HSE06 on r2SCAN+rVV10 geometries gives a free-standing (010) film of 2 cation layers cut from polar orthorhombic (Pca21) ZrO2 (polar axis c, with 2 × (O replaced by 2 F) on each face per 27 Å² cell) (remark: not checked against measurements; the film left that phase as it relaxed, and what it became depends on the search; rough, as the bare film leaves this phase) an E<sub>sub</sub> per substitution of 2 F for one O on the pristine slab, using HF and producing H<sub>2</sub>O (negative when energetically favoured) of -2.190 eV.
r2SCAN on r2SCAN+rVV10 geometries predicts that a freestanding (011)-oriented HfO<sub>2</sub> thin film 8 cation layers thick, cut from the ferroelectric orthorhombic Pca2_1 phase (polar direction [001], 1×2 periodicity, adsorbed F⁻ (positive face) and F substituting for lattice O (negative face), each at 3 per 74 Å² cell) (remark: not checked against measurements; includes the effect of the field from its faces' net charge; it may have no barrier to the lower form; rough, as the bare film leaves this phase; only metastable) has a ΔE per added surface charge pair vs. the bare slab (HF consumed, H<sub>2</sub>O released, ΔE < 0 is favorable) of -2.199 eV.
r2SCAN+rVV10 predicts that a free-standing (001) film of 8 cation layers cut from polar orthorhombic (Pca21) Hf0.5Zr0.5O2 (polar axis c, Hf and Zr in alternate planes, with 2 × (O replaced by 2 F) on each face per 26 Å² cell, faces named by its polarization as cut) (remark: not checked against measurements; the film left that phase as it relaxed, and what it became depends on the search; rough, as the bare film leaves this phase) has an E<sub>sub</sub> per substitution of 2 F for one O on the pristine slab, using HF and producing H<sub>2</sub>O (negative when energetically favoured) of -2.840 eV.